Calculated properties

Calculations on the (10-1) surface of Cs2GaAlSe3S in C2/c with r2SCAN yield a surface energy γ of 0.31 J/m2. With r2SCAN, we obtain for the (021) facet of CaBi2O5 in Pbca a surface energy γ of 0.72 J/m2.